DFT results

formula & system & functional & remark & electron affinity [eV] \\
\hline
GaAl2As3 & (100) film, about 10 Å thick ({110} on the underlying cubic axes), with Sb for the outermost As & PBE & - & 4.27 \\
ordered PbSnI3.5Br0.5 & 2D sheet & PBE & doubtful & 4.04 \\